Computed values

- Si3H8(ads) → SiH3SiHSiH3(ads) + H(ads) on Si-terminated tetragonal WSi2(112): optB88-vdW//rev-vdW-DF2 (remark: the same calculation in rev-vdW-DF2 missed its lab check) activation energy from the adsorbed reactant 0.39 eV, E_TS relative to the gas-phase reactant -0.24 eV
- *Al(C2H5) → *Al + *C2H5 on NiAl(110), Al/Ni-terminated: RPBE//rev-vdW-DF2 activation energy from the adsorbed reactant 1.84 eV
- the reaction TiBr* → Ti* + Br* on Si-terminated C49-TiSi2(021) (axes a < c < b): RPBE//rev-vdW-DF2 (remark: the surface itself rearranges) activation energy from the adsorbed reactant 1.34 eV
- reaction CuO(Cp)* → Cu(Cp)* + O* on Cu(111): optB88-vdW//rev-vdW-DF2 (remark: the same calculation in rev-vdW-DF2 missed its lab check; the saddle has no imaginary mode on a rigid slab) activation energy from the adsorbed reactant 0.30 eV
- scission of chemisorbed Ta(CH3O) into adsorbed Ta and adsorbed CH3O on Si-terminated TaSi2(10-12): optB88-vdW//rev-vdW-DF2 (remark: the same calculation in rev-vdW-DF2 missed its lab check; the saddle has no imaginary mode on a rigid slab; the barrier may be too low, as DFT didn't follow the whole path) activation energy from the adsorbed reactant 1.75 eV
- the reaction CH2* → CH* + H* on Ir(111) precovered with 7.8 CH per nm², 1.03 nm² cell: rev-vdW-DF2 (remark: this method missed its lab check on clean surfaces' barriers) activation energy from the adsorbed reactant 0.28 eV, E_TS − E(separately adsorbed products) 0.53 eV
- the reaction cyclo[CCH(O)CH2CH2CCHCHCH]* → cyclo[C(O)CCHCHCHCCH2CH2]* + H* on Rh(211): r2SCAN+rVV10//rev-vdW-DF2 (remark: the same calculation in rev-vdW-DF2 missed its lab check; the slab's lower magnetic state isn't used) activation energy from the adsorbed reactant 0.56 eV
- the reaction BO* → B* + O* on Mo(111): RPBE//rev-vdW-DF2 activation energy from the adsorbed reactant 0.87 eV